{"compound": "Co-Ru compound CoRu", "space_group": "P-3m1", "method": "GGA-PBEsol", "remark": "doubtful: the cell is unstable against strain in DFT", "elastic modulus C11 [GPa]": 375.4, "elastic modulus C12 [GPa]": 221.8, "elastic modulus C13 [GPa]": 126.4, "elastic modulus C33 [GPa]": 507.7, "elastic modulus C44 [GPa]": -2.06}
{"compound": "cadmium lithium arsenide CdLi4As2", "space_group": "R-3m", "method": "PET-OMAD-S (machine-learned potential)", "elastic modulus C11 [GPa]": 71.40, "elastic modulus C12 [GPa]": 41.12, "elastic modulus C13 [GPa]": 13.75, "elastic modulus C33 [GPa]": 88.72, "elastic modulus C44 [GPa]": 18.79}
{"compound": "MnAl6Pb2", "space_group": "P-62m", "method": "HISS", "remark": "doubtful", "elastic modulus C11 [GPa]": 47.09, "elastic modulus C12 [GPa]": 71.60, "elastic modulus C13 [GPa]": 18.85, "elastic modulus C33 [GPa]": 98.10, "elastic modulus C44 [GPa]": 19.41}
{"compound": "sodium chromium telluride NaCrTe2", "space_group": "R-3m", "system": "on the lattice of AgCrTe2", "method": "GGA-PBEsol", "elastic modulus C11 [GPa]": 66.64, "elastic modulus C12 [GPa]": 29.87, "elastic modulus C33 [GPa]": 165.2, "elastic modulus C44 [GPa]": -26.03, "largest on-site spin moment [Bohr magnetons]": 2.970}
{"compound": "Pd-Ni-Cu-Sn compound PdNi6Cu3Sn2", "space_group": "P-3m1", "method": "SevenNet-0 (machine-learned potential)", "elastic modulus C11 [GPa]": 212.6, "elastic modulus C12 [GPa]": 134.0, "elastic modulus C13 [GPa]": 118.6, "elastic modulus C33 [GPa]": 238.9, "elastic modulus C44 [GPa]": 22.53}
{"compound": "barium magnesium oxide BaMgO2", "space_group": "P4/nmm", "method": "rigid-ion Morse (force field)", "elastic modulus C11 [GPa]": 119.3, "elastic modulus C12 [GPa]": 133.8, "elastic modulus C13 [GPa]": 30.08, "elastic modulus C33 [GPa]": 163.3, "elastic modulus C44 [GPa]": 25.26}
{"compound": "CS2", "space_group": "P42/mnm", "method": "optPBE-vdW", "elastic modulus C11 [GPa]": 5.22, "elastic modulus C12 [GPa]": 5.16, "elastic modulus C13 [GPa]": 4.86, "elastic modulus C33 [GPa]": 8.01, "elastic modulus C44 [GPa]": 2.60}
{"compound": "ZrSi4C5", "space_group": "P3m1", "method": "r2SCAN meta-GGA", "remark": "doubtful: the cell is unstable against strain in DFT", "elastic modulus C11 [GPa]": 364.1, "elastic modulus C12 [GPa]": 147.2, "elastic modulus C13 [GPa]": 68.14, "elastic modulus C33 [GPa]": 494.5, "elastic modulus C44 [GPa]": -933.5}